Computed values

DFT (LDA) gives a neutral Cr vacancy in tetragonal Al$_2$CuCr in P4/mmm (32-atom cell, from the pure elements) (remark: doubtful: it includes the strain energy of another functional's geometry) an E$_f$ of 0.15 eV.

optB88-vdW gives orthorhombic Ni$_5$Fe$_3$ in Cmmm a DOS near E$_F$ (about ±0.4 eV) of 0.918 states/eV per atom, a spin polarization near the Fermi level of -53.05 % and a maximum atom-resolved spin moment of 2.700 μ_B.

r2SCAN+rVV10 predicts that the (11-20) surface of Mo2CrRuN4 in P3m1 (7.0 Å film) has a surface energy σ of 2.52 J/m².

hybrid DFT (HSE06) gives the orthorhombic Bi$_2$PdCs$_2$(010) surface in Cmcm (15.1 Å film) a calculated band gap of 0.95 eV.